First-principles data

Within r²SCAN, HfZrTi2Ge2Si6 (C2) is found to have a formation energy from the elements of -0.45 eV/atom.